DD-PBE0 on HSE06 geometries run on wurtzite gallium(III) nitride (#186), substitutional Cu on the Ga site, charge -1, spin 1/2, about Cs symmetry, nucleus: Ga with 4 N at 1.92 to 1.96 Å, 3.17 Å from the atom with the most spin, mean of 3 alike (remark: the isotropic part lacks core polarization) finished: ⁶⁹Ga isotropic hyperfine coupling = 15.9 MHz, ⁶⁹Ga anisotropic hyperfine parameter b (A∥ = a + 2b) = 2.45 MHz